Simulation summary

With PBEsol+SOC, we obtain for SnO2 in #137 an effective mass of electrons of 0.15 m0. In the lab, SnO2 (P42/mnm) shows an electron mass of 0.3 m_e (density-of-states). With mBJ, we obtain for AlGaO3 in #8 (-3% equibiaxial strain in (001), other strain components zero) an effective mass of electrons of 0.40 m0. Calculations on Ti3HfO8 in #8 (biaxial ε∥ = +1.2%, (001) plane) with DFT (PBEsol) yield an effective mass of electrons of 0.69 m0. Calculations on TiZrPbSrO6 in #99 with DFT (r2SCAN) (remark: doubtful) yield an effective mass of electrons of 0.81 m0. With LAK, we obtain for NbTaLi2O6 in #5 (biaxial ε∥ = +1%, (100) plane) an effective mass of electrons of 1.95 m0. With SCAN, we obtain for Mg5S3SeTe in Imm2 an effective mass of electrons of 0.27 m0. Calculations on B6N5P in Cm (+2.4% biaxial strain in the (001) plane) with DFT (PBE) yield an effective mass of electrons of 0.47 m0. With DFT (r2SCAN), we obtain for TiSnPb2O6 in #25 an effective mass of electrons of 0.60 m0. Calculations on HfZrGe2O8 in Pmmm with DFT (PBE) yield an effective mass of electrons of 0.26 m0. With DFT (PBE), we obtain for Zr2PbSrO6 in #25 (+1.6% equibiaxial strain in (010), other strain components zero) (remark: doubtful) an effective mass of electrons of 1.29 m0. Calculations on GeSi2C3 in #186 with GFN1-xTB (tight binding) yield an effective mass of electrons of 0.62 m0. With PBE+D3, we obtain for CaCd2P2 in P-3m1 (at 1.5 GPa) an effective mass of electrons of 0.13 m0. With DFT (PBEsol), we obtain for SnGe2O6 in #5 (biaxial ε∥ = +2%, (010) plane) an effective mass of electrons of 0.39 m0. Calculations on MoWS4 in #160 (+3% axial strain in the [1-100] direction) with PBE+D3(BJ) yield an effective mass of electrons of 0.65 m0. Calculations on AlGaP2 in #8 with DFT (PBEsol) (remark: doubtful) yield an effective mass of electrons of 0.34 m0. Calculations on PbLi8GeO8 in #38 with DFT (LDA) yield an effective mass of electrons of 0.62 m0. With DFT (PBEsol), we obtain for Li2FeO3 in Cmc21 (remark: doubtful: the gap is so narrow that the bands may be inverted) an effective mass of electrons of 4.22 m0. With DFT (PBE), we obtain for InGaSn2O6 in R3 an effective mass of electrons of 1.17 m0. Calculations on InScY2N4 in #166 (biaxial ε∥ = +1%, (10-10) plane) with DFT (PBE) (remark: doubtful) yield an effective mass of electrons of 0.40 m0. Calculations on Al4YBN6 in #156 (3 GPa) with DFT (PBE) (remark: doubtful) yield an effective mass of electrons of 1.81 m0. With DFT (LDA), we obtain for Zr2PbBaO6 in #107 (remark: doubtful) an effective mass of electrons of 0.57 m0. Calculations on Zn4MnSe5 in #160 with LAK yield an effective mass of electrons of 0.15 m0. With PBEsol+D3(BJ), we obtain for AsI3 in #148 (-1.6% axial strain in the [1-100] direction) an effective mass of electrons of 0.66 m0. With DFT (PBE), we obtain for B2CS in P3m1 an effective mass of electrons of 0.98 m0.